compound & symmetry & case & method & remark & result \\
\hline
Y2Si2S7 & C2/m, monoclinic & - & SevenNet-l3i5 (machine-learned potential) & - & lowest zone-center optical phonon frequency (negative if imaginary) -129.0 1/cm \\
MnNi2Zn4 & R-3m & - & GGA-PBEsol & - & c13 39.06 GPa; c33 145.6 GPa; c44 31.13 GPa; maximum atom-resolved spin moment 3.300 μB; ν (Hill average) 0.325; polycrystalline longitudinal elastic wave velocity vl 4.447 km/s \\
Ba4Tl3InSb4 & Cm & - & r²SCAN & - & formation enthalpy -0.84 eV/atom \\
GaInKNaF6 & F-43m, cubic & +3% shear, axes [001] and [110] & rev-vdW-DF2 & - & strain energy 0.515 meV/atom; stress in shear 0.521 GPa \\
Lu2MgSiO6 & R-3, rhombohedral & - & r²SCAN & - & mean electronic dielectric constant ε∞ 3.874; isotropically averaged refractive index n(λ → ∞) 1.968; linear birefringence (e-ray index minus o-ray index) -0.035 \\
SnGeSSe & R3m, rhombohedral & - & GGA-PBEsol & doubtful: it relaxed to a cell whose proportions differ from the given one's by over 8% & c44 40.37 GPa; ν (Hill average) 0.244; polycrystalline longitudinal elastic wave velocity vl 4.043 km/s; transverse elastic wave velocity in the polycrystal 2.352 km/s; elastic-constant Debye temperature TD 274.2 K \\
Li3SeH & Pm-3m, cubic & - & PET-OMAD-S (machine-learned potential) & - & volume 11.9 Å³ per atom \\
ZnIr2V & P4/mmm, tetragonal & external pressure of 8 GPa & r2SCAN+D3(BJ) & - & calculated band gap 0.00 eV \\
ZrScN2 & R-3m, rhombohedral & - & HSE & - & lowest zone-center optical phonon frequency (negative if imaginary) 206.1 1/cm \\
BaCaS4 & P2/c & - & MACE-MPA-0 (machine-learned potential) & - & B0 38 GPa \\
Ga5In2Sb7 & I-4m2, tetragonal & - & TM & doubtful: the gap is so narrow that the bands may be crossed or inverted & calculated Eg^dir 0.067 eV \\
Tl2AsPF8 & C2, monoclinic & - & GGA-PBEsol & - & transverse elastic wave velocity in the polycrystal 0.856 km/s; elastic-constant Debye temperature TD 108.6 K \\
SnCaAg2S4 & I-42m, tetragonal & - & GGA-PBEsol & - & B0 53 GPa \\
PdPt3 & I4/mmm & on the lattice of PdCu3 & GGA-PBEsol & without LO-TO splitting & highest optical phonon frequency at Γ 325 1/cm \\
InLi2I3 & P-4m2, tetragonal & external pressure of 4 GPa & DD-RSH-CAM+SOC & - & calculated Eg^dir 3.893 eV \\
AuPdSc2 & P4/mmm, tetragonal & - & r²SCAN & - & mass density 8.761 g cm⁻³; mean nearest-neighbor separation 2.880 Å; a 3.364 Å; c-axis lattice parameter 6.588 Å; average nearest-neighbor distance at the 8-coordinate Au site 2.920 Å \\
GaIrHfMg & F-43m, cubic & - & rSCAN & - & electron effective mass 1.41 m0 \\
In3BSbPAs2 & Cm, monoclinic & - & r²SCAN & - & mass density 5.434 g cm⁻³; mean nearest-neighbor separation 2.375 Å; a 13.61 Å; lattice constant b 4.122 Å; c-axis lattice parameter 7.244 Å; lattice angle β of the conventional cell 98.41 degrees \\
YPt2Al & R-3m & - & GGA-PBEsol & - & lowest zone-center optical phonon frequency (negative if imaginary) 111.1 1/cm; e-ph resistivity at room temperature (I ∥ ab) 10.68 uOhm cm; phonon resistivity ρph parallel to c at room temperature 24.74 uOhm cm; electron-phonon interaction constant lambda 0.388; 300 K electron mean free path 8.579 nm \\
Al4In2P5Sb & P3m1, trigonal & - & PET-OMAD-S (machine-learned potential) & - & c44 28.79 GPa; ν (Hill average) 0.298; hardness (Vickers, empirical estimate) 4.923 GPa; polycrystalline longitudinal elastic wave velocity vl 5.581 km/s; transverse elastic wave velocity in the polycrystal 2.993 km/s; elastic-constant Debye temperature TD 348.1 K \\
CoPdNiCs2S4 & C2/m, monoclinic & - & PBEsol+SOC & - & magnetic moment 0.11 μB per atom \\
ZnPd2CaSr & Imm2, orthorhombic & - & PET-OMat-S (machine-learned potential) & - & formation enthalpy -0.64 eV/atom \\
Hg4ZnSSeTe3 & Cm, monoclinic & - & optPBE-vdW & - & calculated band gap 0.00 eV \\
IrW & P4/mmm, tetragonal & - & r²SCAN & - & c13 233.6 GPa; c33 628.0 GPa; c44 244.4 GPa; ν (Hill average) 0.260; polycrystalline longitudinal elastic wave velocity vl 5.526 km/s; transverse elastic wave velocity in the polycrystal 3.148 km/s \\
Ga2In2SbAs3 & P3m1, trigonal & - & r²SCAN & - & calculated band gap 0.00 eV \\
LaBa2SbO6 & C2/m, monoclinic & with the lattice vectors of Ba2LaBiO6 & r2SCAN+D3(BJ)-ATM & - & lowest zone-center optical phonon frequency (negative if imaginary) 35.68 1/cm; mean electronic dielectric constant ε∞ 4.009; isotropically averaged refractive index n(λ → ∞) 2.002 \\
VZr3C2N2 & R-3m, rhombohedral & - & PET-OMat-S (machine-learned potential) & not the ground state & B0 224 GPa \\
MnGaGe & P4/nmm & -3.6% biaxial strain in the (100) plane, other dimensions held & PET-OMat-S (machine-learned potential) & - & strain energy 34.03 meV/atom; half-trace of the in-plane stress tensor (compression negative) -10.76 GPa \\
AuNaF2 & R-3m, rhombohedral & - & r²SCAN & - & calculated band gap 1.85 eV \\
BeCN2 & I-4m2, tetragonal & external pressure of 5 GPa & G0W0+BSE & - & binding energy Eb of the lowest-energy direct exciton 1.127 eV; n at 589 nm including e–h interaction 1.905 \\
TiRhSn & P63/mmc & - & GGA-PBEsol & - & bulk resistivity × MFP, basal plane 19.24 10⁻¹⁶ Ω m²; (ρλ)_c 4.936 10⁻¹⁶ Ω m²; ν (Hill average) 0.362; polycrystalline longitudinal elastic wave velocity vl 5.108 km/s; transverse elastic wave velocity in the polycrystal 2.377 km/s; elastic-constant Debye temperature TD 313.6 K \\
thortveitite-type In2Ge2O7 & C2/m & +1.5% biaxial strain in the (001) plane & r²SCAN & without LO-TO splitting & highest optical phonon frequency at Γ 1007 1/cm \\